O vacancy in the interface region of SiO2 on Si(001), model 3, at a depth of 4.2 Å in amorphous SiO2 from interface 1, 2-fold coordinated by Si
functional: DFT-r2SCAN
remark: one site in one model; the same calculation in HSE06 missed its lab check
effective correlation energy U (charge +1): -2.04 eV

fluorinated β-Ga2O3(010) surface carrying 2.9 terminal plus 8.7 bridging F per nm², surface Ga atom (bonded to 2 O and 2 F, and to Cl of the adsorbate; 1.2 Å below the adsorbate-free surface's top heavy atom; one of 2 alike) beside reacted SiMe3Cl (split into C3H9Si (on F) and Cl (on Ga)), areal coverage of 0.73 per square nanometer
functional: PBEsol ΔSCF on r²SCAN+rVV10 geometries
remark: its lab check passed, but had no case like this; the surface is metastable, as it has a lower form; other products may be lower
core-level Ga 2p3/2 binding-energy shift (relative to the substrate's own line): 0.83 eV

amorphous In-Ga-Zn oxide (In:Ga:Zn = 2:1:3), O atom (bonded to 3 In and 1 Zn; 2.94 Å from the defect) at an O vacancy holding one H (charge +1; as H on metal; the missing O was bonded to 1 In and 2 Zn; nearest metals Zn at 1.8 Å, In at 2.0 Å, Zn at 2.6 Å, Zn at 3.4 Å and Zn at 3.4 Å)
functional: HSE06 on r²SCAN geometries
remark: such values missed their lab check; a learned potential made the glass
quadrupole coupling C_Q of ¹⁷O: -2.86 MHz

(100)-oriented Si0.5Ge0.5 with a bare surface (tilted dimers, p(2×2) superstructure), C atom (bonded to 3 H and C) of intact adsorbed EtSH, areal coverage of 0.82 per square nanometer
functional: r²SCAN+rVV10
remark: one random arrangement of the alloy
bond length C-H: 1.09 Å
bond length C-C: 1.51 Å
height above the adsorbate-free surface's top heavy atom: 2.7 Å

bare m-HfO2(001) surface, surface Hf atom (bonded to 6 O, and to O of the adsorbate; 1.1 Å below the adsorbate-free surface's top heavy atom) beside intact adsorbed N2O, areal coverage of 0.95 per square nanometer
functional: HSE06 ΔSCF on r²SCAN+rVV10 geometries
remark: its lab check passed, but had no case like this; the surface is metastable, as it has a lower form; less sure for a transition metal in a compound
core-level Hf 4f7/2 binding-energy shift (relative to the substrate's own line): 0.20 eV

monolayer F-terminated Si(111) (one F per top Si atom) after uptake of a further 1.7 F atoms per nm², 1.15 nm^2 surface supercell
functional: r²SCAN+rVV10
remark: a rebuilt layer, which a real surface needn't reach; this method missed its lab check on level shifts
shift of the vacuum level from the unmodified surface (against the potential deep in the slab): -0.02 eV

the gas-phase dissociative electron attachment e⁻ + AlCl2(dmae) → AlCl2 + dmae⁻, dmae: 2-dimethylaminoethoxo
functional: CCSD(T)//ωB97X-D3(BJ)
remark: not checked against measurements
thermochemical threshold energy at 0 K: 4.47 eV

gas-phase silyl group transfer between MoF5 and SiH2Cl2 producing Mo(SiHCl2)F4 and HF
functional: ωB97M-V//ωB97X-D3(BJ)
Eckart tunneling factor at the highest transition state (100 °C): 2
Eckart tunneling factor at the highest transition state (200 °C): 1.5
Eckart tunneling factor at the highest transition state (300 °C): 1.3
Eckart tunneling factor at the highest transition state (400 °C): 1.2

TS geometry for migration of atomic fluorine into the CoSi2(110) surface terminated by both Co and Si, 4.9 fluorine atoms per square nanometre adsorbed (4 per cell), the most weakly bound one between its most stable site up to 2.15 Å deep and its most stable site 2.15 to 4.3 Å deep, the others staying on the surface
functional: rev-vdW-DF2
height of F above the clean surface's top atoms: -2.54 Å
distance from F to the nearest Si: 1.83 Å
distance from F to the nearest Co: 2.09 Å
distance from F to the nearest other F of the layer: 4.41 Å
Bader charge of F: -0.97 e

non-crystalline Al2O3 layer over a non-crystalline InGaZnO4 underlayer, added N atom (bonded to 1 Ga at 1.93 Å, 1 Al at 1.95 Å and 2 In at 2.14 to 2.29 Å; 0.6 Å into the amorphous InGaZnO4 from the interface) at an O vacancy with 2 N in place of 2 O beside it (charge 0; 0.6 Å into the amorphous InGaZnO4 from the interface) in a stack
functional: HSE06 ΔSCF
remark: atoms' shifts narrowly missed their lab check; one small model of the interface; includes a wider rearrangement of the stack
core-level N 1s binding energy (from the valence band maximum of amorphous InGaZnO4, calibrated to one measured line): 393.72 eV

a Ga dangling bond (backed by three N) with added NH2 near the interface of Al2O3 on Al0.25Ga0.75N(0001), 0.8 Å into the Al0.25Ga0.75N from interface 1, the Ga face, (0001), of Al0.25Ga0.75N against Al2O3
functional: DFT-r2SCAN
remark: one site in one model; one charge is only metastable; the glass itself may hold the carrier; a lower structure may be missing; the passivant also bonds to other atoms; its depth differs with its charge; the same calculation in HSE06 missed its lab check
transition level above valence band of Al0.25Ga0.75N (+2/+1): -0.10 eV

α-quartz SiO2(0001) with 9.7 geminal silanols per nm², etch step (*O)SiF3 + H(g) → *O• + SiHF3(g) (H• breaking the last Si-O back bond, from the Si side; once the site has reacted with 1 HF), 1.44 nm² cell
functional: HSE06-D3(BJ)//r²SCAN+rVV10 with a ωB97M-V cluster correction
remark: r2SCAN+rVV10 missed its lab check on barriers; a lower path may exist; semilocal DFT tends to lower or remove radicals' barriers
activation barrier (from the adsorbed state): 1.88 eV
transition-state energy (relative to the separated reactants): 1.89 eV
reverse barrier (from the adsorbed products): 0.18 eV
overall barrier (largest rise from any state to a later one, desorption included): 2.12 eV

gallium nitride (GaN), complex of Cd on the Ga site and a N monovacancy, charge +1, spin 1/2, about Cs symmetry, nucleus: Ga with 4 N at 1.93 to 1.98 Å, 5.45 Å from the atom with the most spin, mean of 2 alike
functional: DD-PBE0 on HSE06 geometries
remark: this charge is never the stable one
quadrupole coupling eQVzz/h of ⁶⁹Ga: 10.6 MHz
net spin on the atom (in its Voronoi cell): 0.004 electrons

bare Mo(110), W atom (bonded to O and 4 Cl, and to 4 Mo of the surface) of intact adsorbed WOCl4, coverage 0.89 per nm²
functional: RPBE ΔSCF on r²SCAN+rVV10 geometries
remark: its lab check passed, but had no case like this; partly dissociated, with a bond stretched by over 18%; its calibration, in a metal, may not carry over; at best metastable, as a reacted form is lower; less sure for a transition metal in a compound
core-level W 4f7/2 binding energy (from the Fermi level, calibrated to one measured line): 31.78 eV

a-In–Ga–Zn–O with cation ratio In:Ga:Zn = 4:1:1, O atom (bonded to 4 In at 2.08 to 2.21 Å), quenched, defect-free, sample ID 7
functional: HSE06 on r²SCAN geometries
remark: such values missed their lab check; a learned potential made the glass
quadrupole coupling C_Q of ¹⁷O: -2.10 MHz

amorphous In-Ga oxide (In:Ga = 2:1), O atom (bonded to 4 In; 2.93 Å from the defect) at interstitial H (charge -1; as H on metal; nearest metals In at 1.7 Å, In at 2.7 Å, In at 2.9 Å, In at 3.3 Å and In at 3.4 Å)
functional: DFT-r2SCAN
remark: such values missed their lab check; a learned potential made the glass; usually not the lowest form at this charge; includes a lasting rearrangement of the glass
quadrupole coupling C_Q of ¹⁷O: -3.55 MHz
field-gradient asymmetry η: 0.46

unmodified TiC (100) surface, ordered monolayer of the carboxylic acid C9H18O2 (R-COOH → RCOO* + ½ H2, R = octyl), molecular coverage 5.36 nm⁻², 1 per periodic cell
functional: rev-vdW-DF2
remark: not checked against measurements
reaction energy per molecule (from the uncoated surface and the gas, negative if favourable): -1.54 eV
reaction energy per area (from the uncoated surface and the gas, negative if favourable): -8.3 eV/nm²
work function of the uncoated surface: 4.69 eV

CH3CH2OH* dissociation into CH3CH2O* + H* on the Ir(111) surface at an acac coverage of 3.1 nm⁻², 1.61 nm² cell, acac: acetylacetonate
functional: harmonic transition-state theory on RPBE//rev-vdW-DF2
remark: the layer has a lower arrangement that the search missed; the layer rearranges into a lower form than its reference; the search may have missed a lower arrangement of the layer; any barrier to entering the layer is left out
log10 of the reaction probability per collision from the gas (300 °C, if the layer doesn't block it): -21.0

ordered Hf0.5Zr0.5O2 (space group Pc, monoclinic), complex of La on the Hf site and Y on the Hf site, polar orthorhombic phase, Hf and Zr in alternate (001) planes, charge -1, spin 1/2, about C1 symmetry, nucleus: Zr with 7 O at 2.03 to 2.28 Å, 2.07 Å from the atom with the most spin
functional: DD-PBE0 on HSE06 geometries
remark: this charge is never the stable one
quadrupole coupling eQVzz/h of ⁹¹Zr: -16.5 MHz
net spin on the atom (in its Voronoi cell): -0.014 electrons

C-type scandium oxide, complex of Al on the Sc site and H at an interstitial site, charge +1, on the Sc site with 6 O at 2.12 Å, atom: O with 1 H at 0.99 Å, 1 Al at 2.06 Å, 3 Sc at 2.24 to 2.39 Å and 1 O at 2.60 Å, 1.0 Å from the defect
functional: r²SCAN ΔSCF
remark: such values missed their lab check
core-level O 1s binding-energy shift (relative to the perfect crystal): 2.43 eV
initial-state part of the O 1s shift (relative to the perfect crystal): 1.69 eV
final-state (screening) part of the O 1s shift (relative to the perfect crystal): 0.74 eV

clean Al(111) surface, F atom (in F4Mo; bonded to Mo, and to Al of the surface; one of 3 alike) of reacted MoF6 (split into F4Mo (on Al) and 2 × F (on Al)), areal coverage of 0.91 per square nanometer
functional: r²SCAN ΔSCF on r²SCAN+rVV10 geometries
remark: not checked against measurements; other products may be lower
core-level F 1s binding-energy shift (relative to F bonded to Mo in gaseous MoF6, after adding the adsorbate-free surface's work function): -3.95 eV
initial-state part of the F 1s shift (relative to F bonded to Mo in gaseous MoF6, after adding the adsorbate-free surface's work function): -1.53 eV
final-state (screening) part of the F 1s shift (relative to F bonded to Mo in gaseous MoF6, after adding the adsorbate-free surface's work function): -2.42 eV

[Sn(NO3)(OH)(H2O)](aq), roughly pyramidal, with the ion at the apex, singlet, ligand bound by 2 O; ligand, in any protonation state: nitrate
functional: B3LYP-D4/C-PCM with 12 explicit outer waters
remark: a species may have a lower form
mean bond length from Sn to the ligand's O: 2.617 Å
mean bond length from Sn to hydroxide: 2.076 Å
mean bond length from Sn to water: 2.263 Å
number of hydrogen bonds donated to the outer waters: 3
number of hydrogen bonds accepted from the outer waters: 3

nitrogen on oxygen's site with extra hydrogen near the interface of amorphous SiO2 on amorphous InGaZnO4, model 2, 3.5 Å from interface 2 on the amorphous InGaZnO4 side
functional: DFT-HSE06
remark: one site in one model; a metastable level; the passivant doesn't stay bonded at the defect; includes a wider rearrangement of the stack; an unsure charge correction; its depth differs with its charge; this method missed its lab check
transition level above valence band of amorphous InGaZnO4 (+6/+5): 1.15 eV
transition level above valence band of amorphous InGaZnO4 (+4/+3): 1.30 eV

In2O3 (Ia-3) with Ge on 1.56% of the In sites (4.8×10²⁰ cm⁻³), periodic array of neutral dopants, site beside 6 O, at the undoped r2SCAN lattice, site symmetry -3, no spin-orbit coupling
functional: TASK on r²SCAN geometries
remark: the same calculation in HSE06 missed its lab check; another form is close in energy, and other methods may prefer it
computed change in the band gap (undoped host with as many electrons in jellium): -0.025 eV
rise of the absorption edge (undoped host with as many electrons in jellium): 0.746 eV
optical effective mass (undoped host with as many electrons in jellium): 0.344 m_e
unscreened plasma energy (undoped host with as many electrons in jellium): 1.38 eV

otherwise adsorbate-free InSb(110) surface, reaction PH3(g) + Cl* → PH2* + HCl(g) (exchange with a surface group; the molecule's H atom bonds to the surface group's Cl atom, and the rest of the molecule stays on the surface) at a surface In atom, neighbouring Sb atom carrying H, lateral cell area 1.80 nm²
functional: ωB97M-V//r²SCAN+rVV10
remark: not checked against measurements; the barrier may be largely the molecule's release from another site; the saddle may be that of another motion
activation barrier (from the adsorbed state): 1.36 eV
transition-state energy (relative to the separated reactants): 0.49 eV
reverse barrier (from the adsorbed products): -0.07 eV
overall barrier (largest rise from any state to a later one, desorption included): 1.90 eV

elementary step RuCl4* + H* → RuCl3* + HCl* on Al/Ru-terminated RuAl(110)
functional: optB88-vdW//rev-vdW-DF2
remark: the same calculation in rev-vdW-DF2 missed its lab check; only an estimate, as no saddle converged
activation barrier from the separately adsorbed reactants: 2.35 eV

a-GaZnO (Ga:Zn = 1:2), Ga atom (neighbours O at 1.83, 1.83 and 1.84 Å; nearest metal Zn at 2.91 Å; 1.91 Å from the defect) at an O vacancy (charge +1; the missing O was bonded to 3 Ga and 1 Zn; nearest metals Ga at 1.7 Å, Ga at 1.9 Å, Ga at 2.3 Å, Zn at 2.4 Å and Ga at 3.1 Å)
functional: HSE06 on r²SCAN geometries
remark: a learned potential made the glass; this form is never the stable one in HSE06
net s spin on the atom (in its PAW sphere): 0.023 electrons
net p spin on the atom (in its PAW sphere): 0.055 electrons
net d spin on the atom (in its PAW sphere): 0.015 electrons

tetragonal (P42/nmc) HfO2 with Se on 1.56% of the anion sites, Hf32O63Se supercell, cell shape and volume relaxed to zero stress
functional: r²SCAN+rVV10
remark: the tetragonal cell is distorted, and is tetragonal only on average
density: 10.337 g/cm³

pristine (0001) facet of β-phase Si3N4, surface Si atom (bonded to 3 N, and to F of the adsorbate; 0.2 Å below the adsorbate-free surface's top heavy atom; one of 2 alike) beside reacted F2 (split into 2 × F (on Si)), areal coverage of 0.67 per square nanometer
functional: HSE06 ΔSCF on r²SCAN+rVV10 geometries
remark: its lab check passed, but had no case like this; the surface is metastable, as it has a lower form; other products may be lower
core-level Si 2p3/2 binding energy (from the vacuum level of the adsorbate-free surface, calibrated to one measured line): 107.28 eV
core-level Si 2p3/2 binding-energy shift (relative to the substrate's own line): 0.47 eV

zircon (ZrSiO4), complex of F on the O site and N on the O site, charge -1, spin 1/2, about Cs symmetry, nucleus: Si with 4 O at 1.61 to 1.63 Å, 3.67 Å from the atom with the most spin, mean of 2 alike
functional: DFT-HSE06
remark: this charge is never the stable one; the isotropic part lacks core polarization
isotropic ²⁹Si hyperfine coupling a: -0.20 MHz
axial ²⁹Si hyperfine coupling b (A∥ = a + 2b): -0.60 MHz

a-GaZnO (Ga:Zn = 1:1), O atom (bonded to 3 Ga and 1 Zn at 1.83 to 2.21 Å), quenched, defect-free, sample ID 3
functional: DFT-r2SCAN
remark: such values missed their lab check; a learned potential made the glass; the sign means little, as η is near 1
quadrupole coupling C_Q of ¹⁷O: -3.02 MHz
field-gradient asymmetry η: 0.93

gaseous SnMeI, name: iodo(methyl)tin
functional: binary-encounter-Bethe (BEB) theory on Hartree-Fock orbitals with an ωB97M-V threshold
remark: this method missed its lab check
peak total electron-impact ionization cross section: 13.0 Å²